First-principles data

When the (11$\bar{2}$0) face of YSc$_{2}$N (R$\bar{3}$m, No. 166) (4.9 Å film) is calculated with LDA (remark: doubtful: it includes the strain energy of another functional's geometry), the surface energy γ is 1.70 J m⁻².